Within r²SCAN ΔSCF, Sb on Ga's site in zinc-blende GaAs (F-43m) (charge +2, atom: As with 3 Ga at 2.50 Å and 1 Sb at 2.62 Å, 2.6 Å from the defect) (remark: such values missed their lab check; one k-point can split like atoms by about 0.3 eV) is found to have an As 3d XPS chemical shift relative to the defect-free host of 1.00 eV, an initial-state contribution to the As 3d core-level shift relative to the perfect crystal of 1.12 eV and a final-state term of the As 3d CLS (referenced to the defect-free bulk) of -0.12 eV. Within PBEsol ΔSCF on HSE06 geometries, an As atom (bonded to 1 Al at 2.48 Å, 1 Ga at 2.49 Å and 2 In at 2.62 Å; 0.7 Å into the In0.5Ga0.5As from the interface) in a stack of fully strained In$_{0.5}$Al$_{0.5}$As epilayer on In$_{0.5}$Ga$_{0.5}$As(001) (remark: atoms' shifts narrowly missed their lab check; one small model of the interface; the alloy is an ordered stand-in) is found to have a core-level shift (CLS) of As 3d from its mean binding energy at interior sites of the In$_{0.5}$Ga$_{0.5}$As of -0.03 eV, an initial-state contribution to the As 3d core-level shift relative to the mean line inside the In$_{0.5}$Ga$_{0.5}$As of -0.09 eV and a screening contribution to the As 3d binding energy shift relative to the average in the In$_{0.5}$Ga$_{0.5}$As interior of 0.06 eV. Within HSE06 ΔSCF on r²SCAN geometries, the point defect As$_\text{Si}$ in quartz (silicon dioxide) (#154) (charge -1, atom: As with 4 O at 1.83 to 1.94 Å, part of the defect) (remark: such values missed their lab check) is found to have an As 3d binding energy minus that of arsenic substituting for silicon in charge state +1 of -4.82 eV. Within PBEsol ΔSCF on HSE06 geometries, an As atom (bonded to 2 Ga at 2.43 to 2.52 Å and 2 In at 2.64 to 2.66 Å; 4.0 Å from the defect's centre; 4.9 Å into the In0.5Ga0.5As from the interface) at an As vacancy (charge +1; 4.8 Å into the In0.5Ga0.5As from the interface) in a stack of overlayer of Al$_{2}$O$_{3}$ on (001)-oriented In$_{0.5}$Ga$_{0.5}$As terminated by cations (remark: atoms' shifts narrowly missed their lab check; one small model of the interface; the alloy is an ordered stand-in) is found to have an E$_{B}$(As 3d) − ⟨E$_{B}$⟩(As 3d inside defect-free In$_{0.5}$Ga$_{0.5}$As) of 0.33 eV, an initial-state part of ΔE$_{B}$(As 3d) w.r.t. the mean E$_{B}$ of interior sites in In$_{0.5}$Ga$_{0.5}$As with the defect absent of 0.37 eV and an As 3d core-level shift due to final-state screening, measured from the interior average of the In$_{0.5}$Ga$_{0.5}$As with the defect absent of -0.04 eV. The point defect Ge$_\text{B}$ in c-boron arsenide (charge +1, atom: As with 3 B at 2.05 Å and 1 Ge at 2.32 Å, 2.3 Å from the defect) was studied in HSE06 ΔSCF on r²SCAN geometries (remark: such values missed their lab check), where its As 3d XPS chemical shift relative to the defect-free host equals 0.61 eV. As$_\text{Si}$–O$_\text{i}$ in diamond cubic silicon (#227) (charge +1, atom: As with 4 Si at 2.38 to 2.43 Å and 1 O at 2.95 Å, part of the defect) was studied in PBEsol ΔSCF on r²SCAN geometries (remark: such values missed their lab check; one k-point can split like atoms by about 0.3 eV), where its As 3d binding energy minus that of arsenic substituting for silicon in charge state +1 equals -0.13 eV. The point defect As$_\text{O}$ in wurtzite zinc(II) oxide (charge -1, atom: As with 4 Zn at 2.28 to 2.29 Å, part of the defect) was studied in r²SCAN ΔSCF (remark: such values missed their lab check), where its As 3d binding energy minus that of arsenic substituting for zinc in charge state +3 equals -7.70 eV, its initial-state term of ΔE$_{B}$(As 3d) (reference: As on the Zn site, defect charge +3) equals -7.29 eV and its core-hole screening contribution to the As 3d binding-energy shift with respect to substitutional As_Zn with charge +3 equals -0.41 eV. Within PBEsol ΔSCF on r²SCAN geometries, the point defect C$_\text{As}$ in CuAu-I ordered In$_{0.5}$Ga$_{0.5}$As (In and Ga in alternate (001) planes (the real alloy is mostly random), charge -1, atom: As with 2 Ga at 2.50 to 2.57 Å and 2 In at 2.62 Å, 4.0 Å from the defect) (remark: such values missed their lab check; one k-point can split like atoms by about 0.3 eV) is found to have an As 3d XPS chemical shift relative to the defect-free host of -0.27 eV.